Q: What does r²SCAN ΔSCF on r²SCAN+rVV10 geometries give for a C atom (in C5H5; bonded to H and 2 C; one of 4 alike) of reacted MgCp2 (split into C5H5Mg (on O) and C5H5 (on Si)) on dehydrated amorphous SiO₂ with strained, exposed Si sites and 1.4 free OH/nm² (coverage 0.69 per nm²) (remark: its lab check passed, but had no case like this; one small patch, and a learned potential made the glass; the surface is metastable, as it has a lower form; other products may be lower)?
A: The C 1s core-level binding energy (CLBE, from the surface's pre-adsorption vacuum level, aligned to one measured peak) is 290.08 eV.

Task: estimate the PBEsol ΔSCF on r²SCAN+rVV10 geometries result for a C atom (bonded to 3 H and Si; one of 3 alike) of intact adsorbed trimethyl(pyrrolidino)silane on bare (0001)-oriented ruthenium surface (coverage 0.99 per nm²) (remark: its lab check passed, but had no case like this; the hole is probably overscreened in this small cell; a charge-transfer final state, so the main line may lie higher).
Answer: C 1s binding energy (referenced to the Fermi level, calibrated to one measured line) 284.99 eV